First-principles data

crystal; space group; case; experiment; theory; remark; result
hexagonal BaLaZn2Ge2; #187; -; -; MACE-MPA-0 (machine-learned potential); -; minimum optical phonon frequency ω_min at the Γ point (imaginary modes negative) 63.87 cm^-1
hexagonal Ge3C; #186; -; -; GFN1-xTB (tight binding); -; minimum optical phonon frequency ω_min at the Γ point (imaginary modes negative) 42.38 cm^-1
tetragonal LaGdCuO4; #107; -; -; MACE-MPA-0 (machine-learned potential); -; heat of formation -2.79 eV atom⁻¹
tetragonal MgZnO2; #115; -1.2% biaxial strain parallel to (001); -; GLLB-SC; -; hole effective mass mh* harmonically averaged over directions 1.043 mₑ
tetragonal AlSiGeTaO8; #119; -0.5% biaxial strain parallel to (001); -; HSE06@PBE; -; calculated Eg (direct) 6.024 eV
trigonal MnVPSb; #156; under an applied pressure of 2 GPa; -; LDA; -; net magnetic moment μ 0.43 μB per atom
alpha-NaAlO2; R-3m; -; -; PW91; doubtful; hole effective mass mh* harmonically averaged over directions 2.244 mₑ
8H-SiC; P63mc; +0.8% biaxial strain in the (0001) plane; -; GGA-PBE; -; strain along the (0001) plane normal -0.159 %
hexagonal NaLiBa2Sb2; #189; -; -; HSE06@PBE; -; calculated Eg 1.39 eV
YScO3; I4/mcm; -; YScO3 (perovskite, Pnma): density = 4.931 g/cm³ (from unit-cell volume); GGA-PBE; -; "density 4.805 g/cc; average nearest-neighbor distance 2.111 angstrom; a 5.626 angstrom; c-axis lattice parameter 7.942 angstrom; average of the 4 shortest interatomic distances from the Y site 2.375 angstrom"
trigonal Zn6SeS2Te3; #157; -1.6% biaxial strain parallel to (0001); -; r²SCAN; -; calculated Eg 0.84 eV
trigonal Ag5SnPbO6; #149; -; -; RPBE; -; calculated Eg 0.00 eV